DFT results

crystal  space group  case  functional  remark  result
tetragonal Sc2NbZn  P4/mmm, no. 123  neutral antisite niobium on the scandium sublattice (Nb_{Sc}), 32-atom cell  PBEsol  -  mean density of states in a window of roughly ±0.4 eV centred on EF 0.977 states/eV per atom
CuAsO2  -  neutral oxygen vacancy (V_{O}) in a sheet, 32-atom cell, from the pure elements  HSE06  doubtful: it includes the strain energy of another functional's geometry  E_f 3.44 eV
SrRh2SiGe  I4mm  -  r²SCAN  -  mean density of states in a window of roughly ±0.4 eV centred on EF 0.320 states/eV per atom
tetragonal TiAu3Zn2  P4/mmm, no. 123  magnesium substitutional on zinc (Mg_{Zn}), 1 in 8  LDA  -  mean density of states in a window of roughly ±0.4 eV centred on EF 0.576 states/eV per atom; spin polarization near EF 3.17 %; highest spin moment of any atom 0.585 μ_B
orthorhombic VB  Pnma, no. 62  -  HSE06  -  mean density of states in a window of roughly ±0.4 eV centred on EF 0.198 states/eV per atom
tetragonal MgLu2Ge2  P4/mbm, no. 127  (100)-oriented surface, 14.1 Å film  BEEF-vdW  doubtful: it includes the strain energy of another functional's geometry  surface formation energy 1.39 J/m²
orthorhombic SrCO3  Ama2, no. 40  (110)-oriented surface, 5.4 Å film  TM  -  valence band maximum below the vacuum level 5.66 eV
trigonal Ta2Nb3C2N3  P3m1, no. 156  neutral niobium vacancy (V_{Nb}) (site 2 of 3), 40-atom cell  PBEsol  -  mean density of states in a window of roughly ±0.4 eV centred on EF 0.398 states/eV per atom
tetragonal Pt5Pd  P4/mmm, no. 123  (110)-oriented surface, 5.9 Å film  GAM  doubtful: it includes the strain energy of another functional's geometry  surface formation energy 1.59 J/m²
rhombohedral Sc4IrNi2Cu  R-3m, no. 166  iron substitutional on nickel (Fe_{Ni}), 25% Fe  PBEsol  -  mean density of states in a window of roughly ±0.4 eV centred on EF 0.623 states/eV per atom
tetragonal RbCl2  I4/mmm, no. 139  neutral rubidium vacancy (V_{Rb}), 30-atom cell, Rb-rich  HSE06  doubtful: it includes the strain energy of another functional's geometry  E_f 5.62 eV
V2NAs  P63/mmc  -  r²SCAN  -  mean density of states in a window of roughly ±0.4 eV centred on EF 0.768 states/eV per atom
Ti4ZnN3  P63/mmc  Al substituting for Zn, 12.5% Al  PBEsol  -  mean density of states in a window of roughly ±0.4 eV centred on EF 0.447 states/eV per atom
hexagonal ZrAgCu  P-6m2, no. 187  neutral antisite zirconium on the silver sublattice (Zr_{Ag}), 36-atom cell, from the pure elements  r2SCAN+SOC  doubtful: it includes the strain energy of another functional's geometry  E_f 1.23 eV
hexagonal BaNi3  P63/mmc, no. 194  -  PBEsol  -  bulk modulus B0 81 GPa
triclinic Hf2Zr5TaN8  P1, no. 1  oxygen substitutional on nitrogen (O_{N}) (site 8 of 8), 1 in 16  BEEF-vdW  -  mean density of states in a window of roughly ±0.4 eV centred on EF 0.296 states/eV per atom